Computed values

With r2SCAN, we obtain for a neutral In interstitial in In5NAs4 [Cm] (30-atom cell) an electronic density of states near the Fermi level (within about 0.4 eV) of 0.102 states/eV per atom.